Relaxed structures from a DFT study of interstitial H near the interface of SiO2 on Si0.75Ge0.25(110) strained to Si

They can include metastable forms and reference structures, such as a clean host or a free molecule. Learned potentials proposed many of the starting structures, and made any amorphous part.

A periodic cell (Ge24H7O73Si128, charge -1), relaxed in r2SCAN:
232
Lattice="10.8886 0 0 0 11.5491 0 -0.1192 0.8476 31.2664" pbc="T T T"
Si 1.495 4.125 0.509
Si 1.476 0.337 0.616
Si 7.92 2.164 0.622
Si 7.955 6.082 0.63
Si 2.882 2.221 0.747
Si 2.853 6.06 0.671
Si 1.447 7.917 0.671
Si 2.712 9.896 0.705
Si 6.618 0.216 0.842
Si 6.67 4.138 0.832
Si 6.71 8.044 0.844
Si 8.071 9.944 0.816
Si 9.485 2.206 2.444
Si 0.014 4.124 2.433
Si -0.003 0.31 2.505
Si 9.488 6.026 2.457
Ge 0.004 7.955 2.582
Si 9.534 9.931 2.626
Si 4.025 6.052 2.701
Si 3.982 9.911 2.688
Si 5.335 0.258 2.769
Si 4.026 2.19 2.769
Ge 5.394 4.124 2.805
Ge 5.389 8 2.79
Si 1.234 0.271 4.537
Si 8.157 2.193 4.457
Si 1.277 4.157 4.473
Si 8.195 6.04 4.487
Si 6.775 0.292 4.603
Ge 2.608 2.2 4.636
Si 2.664 6.043 4.591
Si 1.296 7.94 4.61
Ge 2.639 9.9 4.63
Ge 8.174 9.905 4.595
Si 6.85 4.126 4.652
Si 6.819 7.943 4.665
Si 10.85 0.238 6.503
Si 5.452 0.252 6.546
Ge 9.464 2.162 6.47
Ge -0.023 4.143 6.482
Si 5.468 4.136 6.55
Si 4.076 6.032 6.493
Si 9.492 6.079 6.458
Si 10.859 7.971 6.545
Ge 4.071 2.202 6.581
Si 5.429 7.962 6.563
Si 4.078 9.891 6.555
Si 9.509 9.883 6.562
Ge 8.124 6.048 8.419
Ge 1.345 0.255 8.464
Si 6.789 0.253 8.47
Si 2.7 2.209 8.524
Si 8.126 2.176 8.46
Si 1.331 4.094 8.47
Si 6.776 4.088 8.485
Ge 2.717 6.034 8.463
Si 1.337 7.98 8.469
Si 6.747 7.991 8.514
Si 2.738 9.86 8.496
Si 8.143 9.884 8.47
Si 9.49 2.168 10.388
Si -0.013 4.067 10.402
Ge 9.539 6.042 10.4
Si 4.082 6.062 10.417
Si 0.019 7.997 10.422
Si 9.516 9.88 10.373
Si -0.032 11.801 10.431
Ge 5.408 11.799 10.425
Si 4.015 2.186 10.456
Ge 5.425 4.104 10.453
Si 5.432 7.965 10.47
Si 4.039 9.844 10.464
Si 8.144 2.169 12.324
Si 1.322 4.076 12.344
Ge 2.686 6.034 12.338
Ge 8.163 9.871 12.327
Si 2.685 2.165 12.387
Si 6.784 4.064 12.415
Ge 8.139 6.027 12.395
Si 1.323 7.989 12.39
Si 6.744 7.967 12.429
Si 2.714 9.876 12.415
Si 1.352 11.784 12.352
Si 6.781 11.812 12.375
Si 4.043 2.131 14.311
Ge 9.533 2.191 14.262
Si 5.422 4.033 14.333
Si 0.028 4.123 14.301
Ge 4.105 6.032 14.32
Si 9.549 6.035 14.314
Si 0.001 7.949 14.339
Si 9.516 9.831 14.276
Ge 0.03 11.753 14.342
Si 5.422 11.797 14.29
Si 5.428 7.999 14.394
Si 4.034 9.893 14.393
Si 8.111 9.867 16.116
Si 1.478 4.062 16.166
Ge 8.095 6.025 16.205
Si 6.782 11.779 16.19
Si 2.762 2.101 16.283
Ge 8.207 2.159 16.281
Si 6.751 4.064 16.263
Si 2.75 6.006 16.264
Ge 1.337 7.948 16.36
Si 6.714 8 16.374
Si 2.73 9.914 16.401
Si 1.295 11.791 16.384
Si 0.201 4.13 18.083
Si 9.541 5.89 18.068
Si 9.285 9.827 18.099
Si 4.165 2.119 18.197
Si 9.662 2.266 18.215
Si 5.441 4.087 18.228
Si 4.069 5.998 18.203
Si 10.678 7.934 18.228
Si 5.577 11.767 18.2
Si 10.74 11.695 18.325
Si 5.342 7.956 18.395
Si 4.067 9.985 18.395
O 8.058 9.725 19.152
H 3.259 2.094 19.386
O 8.655 2.754 19.423
O 8.611 5.486 19.375
O 6.653 11.788 19.403
O 1.076 4.292 19.493
O 3.093 6 19.532
O 6.388 4.087 19.585
O 0.877 11.508 19.6
O 6.089 7.681 19.844
O 3.191 10.296 19.772
Si 7.959 4.115 19.957
Si 1.925 5.329 20.415
Si 7.691 10.934 20.408
H 9.181 11.197 20.422
Si 0.302 7.919 20.511
Si 1.816 10.627 20.579
O 0.993 6.518 20.99
O 1.165 9.207 20.998
H 9.874 8.001 21.174
Si 6.238 8.3 21.332
O 6.899 9.756 21.322
O 8.212 4.144 21.528
O 7.554 0.605 21.594
O 2.554 4.547 21.669
O 1.982 11.465 21.947
O 4.756 8.364 22.037
O 7.052 7.252 22.303
O 3.068 2.139 22.598
O 4.961 4.004 22.685
Si 3.361 3.718 22.769
Si 8.725 4.615 22.964
O 9.226 6.164 23.045
Si 7.535 0.874 23.135
Si 2.068 0.996 23.147
O 9.965 3.716 23.446
O 6.461 2.015 23.499
Si 8.143 7.29 23.502
O 0.667 1.665 23.61
Si 4.537 8.392 23.634
O 8.505 8.866 23.743
O 8.98 1.282 23.752
Si 6.058 3.522 23.794
O 7.391 4.431 23.881
O 3.322 9.367 24.032
O 7.037 11.137 23.955
Si 10.169 2.27 24.151
O 4.107 6.921 24.218
O 2.889 4.099 24.286
O 5.913 8.861 24.35
Si 7.305 9.681 24.51
O 2.669 11.833 24.479
H 0.477 9.165 24.654
O 0.83 10.046 24.79
Si 2.414 10.314 24.976
O 7.812 6.846 25.054
O 5.319 3.584 25.24
Si 3.794 3.932 25.625
Si 3.532 6.814 25.733
O 10.111 2.532 25.77
O 1.936 7.139 25.784
O 10.251 7.199 26.144
O 7.649 9.866 26.089
O 9.079 4.899 26.337
Si 8.789 6.488 26.286
O 3.771 5.358 26.39
O 3.197 2.751 26.539
O 2.838 10.109 26.539
H 6.784 12.257 26.513
O 4.323 7.922 26.59
Si 9.466 3.447 26.934
Si 0.78 7.086 26.91
Si 6.801 10.892 27.03
O 5.303 10.344 27.172
Si 4.056 9.354 27.29
O 8.13 2.818 27.617
O 8.113 7.04 27.642
O 1.349 1.322 27.807
O 0.926 5.754 27.797
O 0.991 8.301 27.943
Si 2.621 2.3 27.962
O 10.478 3.611 28.197
O 7.44 10.883 28.524
O 9.837 12.038 28.555
O 9.656 9.436 28.736
O 3.724 1.493 28.838
O 2.158 3.632 28.767
Si 0.794 4.502 28.791
O 7.338 4.961 28.934
O 3.859 8.961 28.856
Si 7.445 3.363 28.977
Si 7.399 6.56 28.994
Si 0.51 12.138 28.97
O 5.929 2.827 29.065
O 5.899 7.175 29.082
Si 0.329 9.196 29.089
Si 8.915 10.824 29.123
O 1.083 10.63 29.152
Si 4.753 8.033 29.843
Si 4.794 2.061 29.906
O 8.303 2.925 30.298
O 0.541 4.951 30.331
O 8.299 6.986 30.29
O 0.626 1.347 30.401
O 3.759 7.025 30.637
O 0.443 8.535 30.559
O 8.887 10.927 30.732
O 5.504 0.9 30.778
H 3.534 10.752 30.83
O 4.001 3.054 30.91
O 5.509 9.025 30.87
H 5.569 5.044 30.988

A periodic cell (Ge24H7O73Si128, charge -1), relaxed in r2SCAN:
232
Lattice="10.8886 0 0 0 11.5491 0 -0.1192 0.8476 31.2664" pbc="T T T"
Si 1.517 4.139 0.506
Si 1.504 0.353 0.617
Si 7.945 2.172 0.617
Si 7.982 6.088 0.635
Si 2.908 2.237 0.744
Si 2.862 6.08 0.666
Si 1.45 7.934 0.667
Si 2.729 9.905 0.703
Si 6.634 0.231 0.844
Si 6.694 4.146 0.83
Si 8.084 9.959 0.796
Si 6.74 8.05 0.858
Si 9.507 2.208 2.441
Si 0.038 4.123 2.432
Si 0.022 0.314 2.501
Si 9.512 6.025 2.46
Ge 0.024 7.956 2.585
Si 9.558 9.935 2.599
Si 4.039 6.058 2.694
Si 4 9.912 2.686
Si 5.349 0.263 2.769
Si 4.044 2.197 2.768
Ge 5.412 4.13 2.801
Ge 5.408 8.002 2.794
Si 1.256 0.265 4.534
Si 8.175 2.188 4.454
Si 1.297 4.151 4.475
Si 8.216 6.033 4.487
Si 6.793 0.286 4.6
Ge 2.628 2.195 4.637
Si 6.868 4.121 4.649
Si 2.683 6.036 4.589
Si 1.317 7.935 4.611
Ge 2.661 9.895 4.63
Ge 8.195 9.9 4.574
Si 6.841 7.937 4.665
Si -0.02 0.225 6.496
Si 5.474 0.237 6.548
Ge 9.481 2.148 6.47
Ge -0.005 4.129 6.485
Si 5.489 4.121 6.55
Si 4.097 6.017 6.491
Si 9.511 6.065 6.46
Si -0.011 7.958 6.543
Si 9.527 9.87 6.548
Ge 4.092 2.188 6.582
Si 5.451 7.946 6.563
Si 4.1 9.876 6.556
Ge 8.146 6.025 8.422
Ge 1.363 0.233 8.457
Si 6.808 0.231 8.476
Si 2.719 2.186 8.524
Si 8.146 2.153 8.463
Si 1.349 4.07 8.475
Si 6.796 4.065 8.487
Ge 2.736 6.011 8.46
Si 1.357 7.958 8.466
Si 6.768 7.966 8.515
Si 2.757 9.838 8.494
Si 8.162 9.861 8.459
Si 9.51 2.134 10.392
Si 0.008 4.033 10.413
Si 4.098 6.028 10.415
Ge 9.563 6.011 10.404
Si 0.042 7.967 10.42
Si 9.538 9.85 10.359
Si -0.008 11.77 10.425
Ge 5.423 11.768 10.432
Si 4.032 2.157 10.458
Ge 5.445 4.073 10.456
Si 5.449 7.932 10.47
Si 4.057 9.812 10.464
Si 8.165 2.126 12.332
Ge 2.702 5.987 12.337
Ge 8.177 9.835 12.307
Si 1.367 11.748 12.347
Si 2.711 2.122 12.394
Si 1.338 4.028 12.362
Si 6.808 4.022 12.416
Ge 8.156 5.987 12.395
Si 6.76 7.927 12.431
Si 1.345 7.951 12.389
Si 2.733 9.843 12.415
Si 6.798 11.774 12.383
Si 9.555 9.817 14.232
Si 4.068 2.087 14.326
Ge 9.551 2.112 14.272
Si 5.46 3.975 14.343
Si 0.031 4.056 14.322
Ge 4.13 5.965 14.312
Si 9.566 5.983 14.314
Si 0 7.907 14.323
Si 5.441 11.746 14.306
Si 5.43 7.951 14.394
Si 4.037 9.853 14.406
Ge 0.109 11.715 14.374
Si 8.134 9.808 16.058
Si 1.474 3.966 16.197
Si 2.723 5.934 16.216
Ge 8.124 5.97 16.217
Si 6.799 11.719 16.224
Si 2.753 1.989 16.273
Ge 8.248 2.078 16.318
Si 6.789 3.997 16.285
Ge 1.384 7.914 16.303
Si 6.722 7.943 16.371
Si 2.664 9.951 16.363
Si 1.164 11.786 16.537
Si 9.353 9.652 17.999
Si 0.202 3.984 18.139
Si 9.585 5.812 18.076
Si 4.02 5.946 18.145
Si 4.17 2.084 18.197
Si 5.428 4.071 18.221
Si 10.799 7.827 18.209
Si 5.518 11.691 18.203
Si 9.602 2.156 18.336
Si 5.278 7.901 18.363
Si 3.974 9.94 18.36
O 8.014 9.343 18.98
Si 10.1 11.54 19.182
H 3.273 2.048 19.395
O 8.502 2.81 19.399
O 8.611 5.533 19.392
O 1.091 4.174 19.542
O 3.05 5.956 19.484
O 6.559 11.561 19.494
O 6.317 4.206 19.62
O 3.082 10.296 19.727
O 5.97 7.578 19.853
O 0.685 11.412 19.869
Si 7.896 4.191 19.96
Si 7.605 10.464 20.084
Si 1.944 5.247 20.412
O 8.994 11.241 20.445
Si 0.358 7.835 20.519
Si 1.785 10.548 20.674
O 0.991 6.411 21.014
H 9.898 7.941 21.115
O 1.227 9.086 21.102
Si 6.141 8.168 21.336
O 6.89 9.608 21.26
O 8.176 4.18 21.536
O 2.661 4.504 21.648
H 7.595 1.313 21.663
O 4.684 8.365 22.045
O 2.066 11.384 22.033
O 6.955 7.176 22.355
O 3.14 2.1 22.608
O 5.043 3.946 22.733
Si 3.435 3.68 22.772
Si 8.751 4.63 22.952
O 9.214 6.188 23.038
Si 7.593 1.066 23.097
Si 2.124 0.979 23.174
O 10.017 3.74 23.387
Si 8.105 7.278 23.507
O 7.151 11.121 23.452
O 0.724 1.688 23.592
Si 4.51 8.438 23.651
O 8.485 8.851 23.662
O 9.044 1.317 23.762
O 6.472 1.996 23.79
Si 6.1 3.548 23.909
O 7.463 4.408 23.925
Si 10.241 2.319 24.14
O 3.285 9.383 24.071
O 4.134 6.96 24.249
O 2.936 4.089 24.273
O 5.898 9 24.281
Si 7.316 9.795 24.312
O 2.693 11.862 24.544
H 0.464 9.231 24.669
O 0.818 10.101 24.863
Si 2.407 10.345 25.033
O 7.797 6.872 25.066
O 5.354 3.736 25.331
Si 3.793 3.979 25.649
Si 3.511 6.857 25.748
O 10.165 2.6 25.75
O 1.923 7.212 25.774
O 7.665 10.17 25.849
O 10.245 7.245 26.142
O 9.098 4.937 26.342
Si 8.79 6.522 26.293
O 3.685 5.398 26.41
H 6.601 0.855 26.46
O 3.225 2.766 26.535
O 4.326 7.94 26.609
O 2.852 10.137 26.586
Si 9.496 3.485 26.93
Si 0.775 7.127 26.91
Si 6.778 11.026 26.915
O 5.354 10.324 27.106
Si 4.087 9.378 27.303
O 8.162 2.838 27.6
O 8.114 7.082 27.644
O 1.379 1.346 27.806
O 0.932 5.78 27.772
Si 2.649 2.324 27.962
O 0.988 8.322 27.962
O 10.504 3.638 28.194
O 7.483 10.988 28.372
O 9.869 12.091 28.536
O 2.186 3.666 28.75
O 9.656 9.486 28.7
O 3.753 1.516 28.832
Si 0.82 4.534 28.781
O 7.374 4.977 28.912
O 3.911 9.008 28.87
Si 7.474 3.378 28.967
Si 7.415 6.576 28.999
Si 0.536 12.168 28.971
O 5.957 2.845 29.052
O 5.912 7.178 29.087
Si 0.318 9.231 29.093
Si 8.915 10.884 29.059
O 1.091 10.655 29.152
Si 4.824 2.083 29.903
Si 4.78 8.051 29.853
O 8.326 2.937 30.288
O 0.571 4.98 30.319
O 8.319 6.998 30.29
O 0.652 1.373 30.401
O 3.768 7.049 30.629
O 0.413 8.579 30.567
O 8.822 10.967 30.664
O 5.532 0.917 30.768
H 3.551 10.759 30.827
O 4.027 3.074 30.903
O 5.546 9.033 30.877
H 5.602 5.055 30.978

A periodic cell (Ge24H7O73Si128, charge -1), relaxed in r2SCAN:
232
Lattice="10.8886 0 0 0 11.5491 0 -0.1192 0.8476 31.2664" pbc="T T T"
Si 1.503 4.094 0.537
Si 1.513 0.325 0.613
Si 7.942 2.152 0.642
Si 7.97 6.079 0.624
Si 1.47 7.901 0.616
Si 2.858 6.028 0.691
Si 2.737 9.88 0.693
Si 2.907 2.211 0.776
Si 6.696 4.13 0.836
Si 6.71 8.035 0.82
Si 8.078 9.938 0.788
Si 6.631 0.213 0.858
Si 0.013 0.296 2.499
Si 9.502 2.195 2.462
Si 0.02 4.116 2.452
Si 9.5 6.025 2.459
Ge 0.027 7.949 2.551
Si 9.542 9.918 2.61
Si 4.028 6.051 2.722
Si 3.991 9.902 2.689
Si 5.348 0.247 2.787
Si 4.052 2.185 2.792
Ge 5.409 4.126 2.807
Ge 5.402 7.996 2.784
Si 1.242 0.266 4.539
Si 8.164 2.19 4.467
Si 1.288 4.157 4.486
Si 8.207 6.043 4.49
Si 6.788 0.285 4.618
Ge 2.616 2.197 4.646
Si 2.671 6.045 4.611
Si 1.3 7.941 4.601
Ge 2.649 9.897 4.632
Ge 8.192 9.9 4.597
Si 6.861 4.128 4.657
Si 6.828 7.944 4.665
Si 10.856 0.241 6.508
Ge 9.47 2.166 6.48
Ge -0.016 4.147 6.493
Si 4.084 6.039 6.51
Si 9.5 6.085 6.464
Si -0.021 7.976 6.546
Si 5.462 0.253 6.56
Ge 4.079 2.204 6.592
Si 5.475 4.141 6.556
Si 5.439 7.968 6.568
Si 4.084 9.894 6.561
Si 9.515 9.886 6.578
Ge 8.129 6.058 8.424
Ge 1.348 0.263 8.472
Si 6.794 0.261 8.49
Si 2.707 2.217 8.535
Si 8.13 2.185 8.469
Si 1.338 4.103 8.48
Si 6.778 4.098 8.495
Ge 2.722 6.046 8.479
Si 1.34 7.991 8.477
Si 6.753 8.002 8.525
Si 2.742 9.87 8.501
Si 8.151 9.894 8.498
Si 9.493 2.183 10.395
Si -0.007 4.082 10.411
Si 4.081 6.081 10.436
Ge 9.546 6.058 10.402
Si 0.023 8.014 10.436
Si 9.517 9.895 10.418
Si -0.029 11.815 10.442
Ge 5.411 11.81 10.447
Si 4.016 2.197 10.47
Ge 5.423 4.12 10.465
Si 5.436 7.983 10.483
Si 4.039 9.858 10.471
Si 8.139 2.188 12.325
Si 2.685 2.183 12.402
Si 1.325 4.098 12.354
Si 6.786 4.09 12.423
Ge 8.141 6.049 12.392
Ge 2.686 6.06 12.362
Si 1.313 8.014 12.414
Si 6.748 7.988 12.444
Si 2.714 9.895 12.422
Ge 8.17 9.893 12.394
Si 1.349 11.8 12.367
Si 6.781 11.829 12.403
Si 4.062 2.167 14.313
Ge 9.529 2.214 14.255
Si 0.017 4.149 14.3
Si 5.434 4.068 14.347
Ge 4.105 6.062 14.346
Si 9.535 6.06 14.316
Si 5.425 11.82 14.325
Si -0.018 7.974 14.367
Si 5.434 8.028 14.409
Si 4.036 9.913 14.396
Si 9.493 9.858 14.385
Ge 0.023 11.777 14.359
Si 1.462 4.093 16.16
Ge 8.087 6.05 16.209
Si 6.774 11.825 16.247
Si 2.785 2.162 16.274
Ge 8.215 2.19 16.274
Si 6.748 4.087 16.288
Si 2.733 6.03 16.281
Si 8.088 9.9 16.273
Ge 1.306 7.967 16.386
Si 6.695 8.013 16.411
Si 2.715 9.918 16.384
Si 1.357 11.843 16.352
Si 0.193 4.182 18.079
Si 9.526 5.935 18.068
Si 4.126 2.173 18.224
Si 9.674 2.311 18.191
Si 4.034 5.987 18.228
Si 9.415 9.957 18.19
Si 5.478 11.799 18.201
Si 5.45 4.107 18.266
Si 10.672 7.965 18.286
Si -0.025 11.793 18.289
Si 5.285 7.947 18.398
Si 4.023 9.987 18.378
H 3.202 2.144 19.397
O 8.616 2.746 19.376
O 8.591 5.499 19.357
O 1.058 4.314 19.487
O 6.461 11.734 19.517
O 6.39 4.102 19.627
O 3.088 5.988 19.571
O 8.527 10.093 19.573
O 0.862 11.55 19.646
O 3.182 10.348 19.75
O 6.064 7.686 19.837
Si 7.974 4.121 19.958
Si 1.908 5.317 20.448
Si 7.431 10.866 20.479
Si 0.315 7.927 20.574
Si 1.826 10.654 20.609
O 0.984 6.51 21.019
O 1.217 9.205 20.966
H 9.894 8.032 21.238
O 6.637 9.735 21.311
Si 6.068 8.218 21.372
O 8.337 4.114 21.501
O 8.092 11.916 21.504
O 2.511 4.485 21.672
O 4.589 8.287 22.027
O 2.019 11.48 21.956
O 6.944 7.222 22.317
H 10.216 10.619 22.515
O 3.135 2.091 22.619
O 4.964 4.001 22.57
Si 3.374 3.677 22.752
Si 7.72 0.862 23.004
O 6.601 2.022 22.966
Si 8.76 4.618 22.964
O 9.163 6.192 23.007
Si 2.124 0.957 23.213
H 10.539 10.411 23.161
O 10.023 3.778 23.488
Si 8.068 7.287 23.51
O 0.739 1.718 23.615
Si 6.099 3.419 23.587
Si 4.389 8.411 23.647
O 8.366 8.87 23.686
O 9.033 1.372 23.753
O 7.392 4.367 23.814
O 7.061 11.199 23.802
O 3.155 9.308 24.052
Si 10.256 2.32 24.178
O 4.142 6.897 24.218
O 2.954 4.073 24.274
O 5.788 8.991 24.26
Si 7.211 9.742 24.44
O 2.714 11.776 24.507
O 5.365 3.272 25.032
O 0.708 10.011 25.029
O 7.788 6.826 25.058
Si 2.224 10.266 25.056
Si 3.927 3.82 25.555
Si 3.621 6.712 25.743
O 10.161 2.546 25.792
O 2.016 6.915 25.838
O 7.547 9.953 26.007
O 10.266 7.116 26.11
O 9.023 4.862 26.34
O 4.053 5.249 26.304
Si 8.795 6.465 26.279
O 3.301 2.71 26.53
H 6.489 12.229 26.506
O 4.364 7.841 26.613
O 2.925 10.088 26.564
Si 0.797 7.077 26.873
Si 9.477 3.438 26.952
Si 6.72 10.889 27.049
Si 4.04 9.258 27.331
O 5.354 10.164 27.425
O 8.156 2.774 27.64
O 8.127 7.036 27.638
O 1.397 1.347 27.79
Si 2.668 2.319 27.944
O 0.869 5.816 27.892
O 1.006 8.332 27.859
O 10.486 3.616 28.211
O 7.511 11 28.459
O 9.9 12.082 28.567
O 2.189 3.673 28.708
O 9.687 9.472 28.718
Si 0.803 4.51 28.8
O 3.743 1.519 28.863
O 3.773 8.795 28.886
Si 7.487 3.341 28.997
O 7.422 4.94 28.956
Si 7.433 6.542 28.995
Si 0.369 9.211 29.021
Si 0.577 12.149 28.951
O 5.958 2.844 29.1
O 5.919 7.109 29.108
O 1.133 10.639 29.138
Si 8.96 10.87 29.09
Si 4.812 2.082 29.927
Si 4.751 7.952 29.855
O 8.332 2.894 30.326
O 8.326 6.989 30.294
O 0.702 1.356 30.39
O 0.559 4.882 30.367
O 0.492 8.529 30.493
O 3.823 6.925 30.71
O 8.886 10.944 30.708
O 5.509 0.914 30.804
H 3.576 10.749 30.833
O 4.019 3.075 30.935
O 5.503 8.989 30.854
H 5.602 5.016 30.99

A periodic cell (Ge24H7O73Si128, charge -1), relaxed in r2SCAN:
232
Lattice="10.8886 0 0 0 11.5491 0 -0.1192 0.8476 31.2664" pbc="T T T"
Si 1.502 4.096 0.536
Si 1.486 0.323 0.615
Si 7.929 2.16 0.623
Si 7.961 6.075 0.622
Si 2.857 6.039 0.671
Si 1.456 7.9 0.654
Si 2.719 9.882 0.705
Si 6.63 0.213 0.848
Si 2.896 2.203 0.765
Si 6.675 4.133 0.83
Si 6.707 8.034 0.837
Si 8.072 9.932 0.802
Si 9.486 2.202 2.448
Si 0.013 4.12 2.449
Si -0.003 0.304 2.501
Si 9.485 6.023 2.459
Ge 0.007 7.949 2.571
Si 9.532 9.924 2.619
Si 4.019 6.045 2.708
Si 3.981 9.904 2.693
Si 5.342 0.247 2.777
Si 4.035 2.18 2.784
Ge 5.395 4.121 2.806
Ge 5.388 7.992 2.788
Si 1.227 0.27 4.541
Si 8.15 2.193 4.46
Si 1.273 4.158 4.488
Si 8.19 6.042 4.493
Si 6.772 0.289 4.617
Ge 2.604 2.198 4.645
Si 2.658 6.045 4.602
Si 1.287 7.942 4.613
Ge 2.634 9.9 4.636
Ge 8.173 9.903 4.601
Si 6.843 4.127 4.66
Si 6.811 7.944 4.67
Si 10.837 0.244 6.508
Ge 9.449 2.168 6.477
Ge 10.855 4.149 6.494
Si 4.064 6.041 6.511
Si 9.48 6.086 6.469
Si 5.444 0.256 6.562
Ge 4.061 2.207 6.596
Si 5.457 4.143 6.561
Si 5.42 7.969 6.572
Si 10.848 7.977 6.553
Si 4.065 9.897 6.568
Si 9.497 9.888 6.582
Ge 8.109 6.059 8.432
Ge 1.324 0.265 8.474
Si 6.773 0.263 8.496
Si 2.683 2.219 8.537
Si 8.11 2.187 8.467
Si 1.314 4.105 8.485
Si 6.757 4.1 8.503
Ge 2.699 6.048 8.485
Si 1.317 7.993 8.487
Si 6.732 8.002 8.529
Si 2.719 9.871 8.508
Si 8.13 9.895 8.502
Si 9.463 2.184 10.397
Si -0.032 4.081 10.416
Si 4.054 6.082 10.448
Ge 9.521 6.057 10.417
Si -0.003 8.014 10.446
Si 9.49 9.896 10.426
Si 10.834 11.818 10.442
Si 3.995 2.2 10.471
Ge 5.4 4.124 10.474
Si 5.41 7.983 10.484
Si 4.014 9.859 10.48
Ge 5.387 11.81 10.454
Si 8.115 2.188 12.33
Si 2.665 2.185 12.402
Si 1.299 4.093 12.36
Si 6.756 4.085 12.436
Ge 8.109 6.046 12.406
Ge 2.661 6.056 12.382
Si 1.29 8.013 12.424
Si 6.715 7.984 12.448
Si 2.688 9.896 12.435
Ge 8.133 9.896 12.4
Si 1.326 11.805 12.362
Si 6.748 11.835 12.415
Si 4.04 2.17 14.317
Ge 9.431 2.214 14.303
Si -0.032 4.118 14.288
Si 9.518 6.046 14.323
Ge -0.018 11.808 14.334
Si 5.425 4.061 14.383
Ge 4.069 6.042 14.385
Si 5.396 8.017 14.414
Si 10.831 7.977 14.367
Si 4.012 9.917 14.414
Si 9.476 9.876 14.378
Si 5.403 11.822 14.352
Si 1.372 4.07 16.175
Ge 8.077 6.006 16.221
Si 6.79 11.897 16.249
Si 2.739 2.168 16.264
Si 6.779 4.002 16.3
Si 2.658 6.013 16.313
Si 8.06 9.933 16.253
Si 1.309 11.855 16.326
Ge 1.271 7.973 16.383
Si 6.734 8.007 16.363
Si 2.673 9.929 16.4
Ge 8.363 2.173 16.486
Si 9.506 5.909 18.102
Si 4.083 2.177 18.212
Si 5.397 4.122 18.229
Si 0.217 4.174 18.178
Si 4.039 6.033 18.209
Si 9.389 9.982 18.166
Si 5.451 11.811 18.182
Si 5.335 7.957 18.312
Si 10.636 7.973 18.281
Si -0.022 11.8 18.286
Si 4.037 9.965 18.365
Si 9.974 2.313 19.002
O 8.4 2.781 19.302
H 3.162 2.136 19.39
O 1.307 4.491 19.391
O 8.525 5.527 19.383
O 1.003 11.412 19.526
O 6.387 11.733 19.547
O 8.486 10.103 19.552
O 6.261 4.193 19.651
O 3.263 6.166 19.671
O 6.119 7.691 19.769
O 3.27 10.186 19.828
Si 7.848 4.16 19.94
H 10.522 2.263 20.409
Si 2.048 5.445 20.449
Si 7.392 10.864 20.453
Si 0.315 7.937 20.556
Si 1.883 10.587 20.581
O 1.048 6.564 21.046
O 1.166 9.223 21.064
H 9.893 7.991 21.237
Si 6.118 8.185 21.299
O 6.637 9.718 21.321
O 8.222 4.125 21.498
O 8.068 11.897 21.504
O 2.593 4.574 21.689
O 2.028 11.477 21.922
O 4.645 8.184 21.994
O 7.01 7.21 22.271
O 3.135 2.13 22.583
O 5.012 3.994 22.619
Si 3.413 3.714 22.746
Si 8.745 4.584 22.932
Si 7.722 0.822 23.006
O 9.207 6.145 23.008
Si 2.132 0.987 23.131
O 6.627 1.998 23.058
O 10.002 3.702 23.409
Si 8.121 7.264 23.462
O 0.751 1.679 23.631
Si 6.129 3.41 23.646
Si 4.47 8.318 23.595
O 8.446 8.855 23.651
O 9.073 1.255 23.756
O 7.053 11.151 23.798
O 7.428 4.35 23.872
O 3.232 9.268 23.971
Si 10.245 2.281 24.148
O 4.137 6.851 24.221
O 5.843 8.906 24.241
O 2.973 4.063 24.28
Si 7.254 9.691 24.405
O 2.733 11.78 24.443
H 0.415 9.215 24.678
O 0.814 10.079 24.801
Si 2.414 10.271 24.944
O 7.835 6.846 25.03
O 5.376 3.281 25.089
Si 3.919 3.805 25.576
O 10.14 2.542 25.759
Si 3.62 6.697 25.751
O 2.015 6.96 25.843
O 7.609 9.893 25.973
O 10.296 7.165 26.116
O 9.088 4.888 26.329
O 4.011 5.239 26.336
Si 8.816 6.481 26.268
O 3.269 2.686 26.527
O 2.871 10.029 26.489
H 6.717 12.244 26.469
O 4.377 7.849 26.582
Si 9.475 3.438 26.932
Si 0.812 7.039 26.918
Si 6.788 10.877 26.982
O 5.314 10.284 27.169
Si 4.075 9.283 27.27
O 8.136 2.802 27.605
O 8.136 7.04 27.621
O 1.373 1.31 27.787
Si 2.651 2.28 27.948
O 0.88 5.758 27.877
O 1.022 8.304 27.889
O 10.484 3.578 28.197
O 7.481 10.867 28.444
O 9.864 12.028 28.544
O 2.177 3.629 28.72
O 9.689 9.426 28.706
O 3.736 1.48 28.848
Si 0.793 4.462 28.815
O 3.857 8.903 28.834
O 7.368 4.953 28.904
Si 7.454 3.354 28.97
Si 7.421 6.553 28.979
Si 0.538 12.126 28.957
O 5.932 2.831 29.058
O 5.916 7.154 29.07
Si 0.364 9.183 29.055
O 1.115 10.619 29.123
Si 8.936 10.809 29.091
Si 4.762 8 29.838
Si 4.805 2.062 29.912
O 8.305 2.916 30.292
O 8.311 6.977 30.279
O 0.657 1.335 30.386
O 0.544 4.868 30.362
O 0.479 8.515 30.52
O 3.775 6.993 30.64
O 8.866 10.903 30.698
O 5.522 0.901 30.777
H 3.545 10.744 30.831
O 4.004 3.051 30.912
O 5.512 9.009 30.852
H 5.583 5.031 30.978
